| Crystal | Space group | Case | Theory | Mean electron mass [m_e] |
|---|---|---|---|---|
| In<sub>2</sub>AlGaSe<sub>6</sub> | R3m, No. 160 | +0.75% strain applied along the [11-20] axis | rev-vdW-DF2 | 0.10 |
| KAgO<sub>2</sub> | Pmmm, No. 47 | - | TASK | 1.06 |
| MgPb<sub>4</sub>SSe<sub>4</sub> | I4/m, No. 87 | - | DFT-r2SCAN | 0.22 |
| C<sub>6</sub>H<sub>14</sub>O<sub>5</sub> | C2, No. 5 | at 3 GPa | HLE16 | 1.78 |